DFT results

[PBE] InGa2Al3As6 (P31m): volumetric mass density = 4.431 g cm⁻³, mean nearest-neighbour distance = 2.498 Å, a-axis lattice constant = 7.099 Å, cell parameter along the c axis = 6.738 Å, average As-site bond length (4 nearest neighbors) = 2.517 Å
[LDA] GeSb2Te4, sheet (remark: doubtful): valence band maximum below the vacuum level = 5.36 eV
[PBE] La3Co4Ge4 (Immm): magnetization M = 0.00 Bohr magnetons per atom
[r2SCAN] SnO2 (P6222) (remark: doubtful): orientationally averaged effective hole mass (harmonic average) = 6.458 m0
[PBEsol] CdAs2O6 (P-31m), +1.5% biaxial strain in the (0001) plane: lowest optical phonon frequency at Γ (imaginary shown as negative) = 127.8 cm^-1, ⟨ε∞⟩ = 4.319, direction-averaged n(0) = 2.078, linear birefringence (e-ray index minus o-ray index) = -0.183
[PBE] LaAgO2 (R-3m), +2% [0001] uniaxial strain: calculated direct band gap = 3.184 eV
[vdW-DF2] CdI2-type MgI2, under biaxial strain of -1.2% in the (0001) plane: orientationally averaged effective hole mass (harmonic average) = 0.619 m0, strain energy Es = 1.779 meV atom⁻¹, average in-plane normal stress (+ tensile, − compressive) = -0.699 GPa
[PBE] rock-salt NbC (Fm-3m), under biaxial strain of +1.5% in the (001) plane: lowest optical phonon frequency at Γ (imaginary shown as negative) = 473.5 cm^-1
[PET-OMAD-S (machine-learned potential)] FeNi2O4 (Fd-3m), -0.8% biaxial strain in the (001) plane: cell volume per atom = 9.1 Å³/atom
[WC] TaMoS4, free-standing 2D crystal, fixed TaMoSe4 cell: density of states N(E) averaged over approximately EF ± 0.2 eV = 0.384 states/eV per atom
[PET-OMat-S (machine-learned potential)] LuAsSe2Te2 (P-6m2) (remark: doubtful: it includes the strain energy of another functional's geometry): ΔHf = -0.51 eV atom⁻¹
[PBE] W4Mn (R-3m), at a pressure of 4.5 GPa: a-axis lattice constant = 2.772 Å, cell parameter along the c axis = 34.27 Å, volumetric mass density = 17.26 g cm⁻³, mean nearest-neighbour distance = 2.675 Å, average W-site bond length (12 nearest neighbors) = 2.804 Å